Formula; Functional; Remark; Specific surface energy [J/m²]
Ca3Dy2Ge3O12 garnet (100); DFT (r2SCAN); may be polar; 1.5